Calculated properties

According to r²SCAN+U, tetragonal Mg2VF6 in P4_2/mnm has a volume of 11.4 Å³ per atom.